compound  symmetry  case  functional  result
Ga$_{4}$Sb$_{3}$As  Cm, #8  -1% equibiaxial strain in (001)  GGA-PBE  longest distance from Sb to its first shell of neighbours 2.695 Å; strain normal to the (001) plane 0.698 %
SnGeSb$_{4}$Se$_{8}$  Cm, #8  +1% strain applied along the [100] axis  GGA-PBE  longest distance from Sb to its first shell of neighbours 3.444 Å; mean transverse strain -0.330 %